Crystal; Case; Functional; Remark; Result
pristine Si(001)(2×1); "band of the skeletal bend at C bonded to four Si (mixed with the C-Si stretch of SiH3 bonded to C; one mode per cell) at the reacting site after the step SiH4(g) → SiH3* + H* (at the two atoms of one dimer (bare Si and bare C)), cell area 2.4 nm²"; GGA-PBEsol; "not checked against measurements; the product may have lower forms; rough, from few k-points"; sum of the two in-plane components of the infrared intensity per cell 170 km/mol
SiO2 (amorphous, surface OH: 4.1 nm⁻²); "band of the bend of SiH bonded to two Cl and O (mixed with the skeletal bend at SiH bonded to two Cl and O; the higher in wavenumber of 2 such; one mode per cell) at the reacting site before the step O-SiHCl2* + H2O → O-SiHCl(OH)* + HCl (earlier: SiHCl3 binds at O-H and loses Cl as HCl), cell area 1.5 nm²"; rev-vdW-DF2; "not checked against measurements; one small patch, and a learned potential made the glass"; IR intensity per cell with the field normal to the surface 7.5 km/mol